DFT results

Q: What does LDA give for AuGaTe2 [P-3m1] (on the lattice of AuAlTe2)?
A: The DOS within ~0.2 eV of E_F is 0.410 states/eV per atom and the average Fermi velocity is 7.827 10⁵ m/s.

Q: What does PET-MAD-S 1.6+D3(BJ) (machine-learned potential) give for Ge3N8Si3 [Pm] (-2% equibiaxial strain in (001))?
A: The E_strained − E_unstrained is 12.27 meV/atom and the avg. in-plane stress (+ = tension) is -8.915 GPa.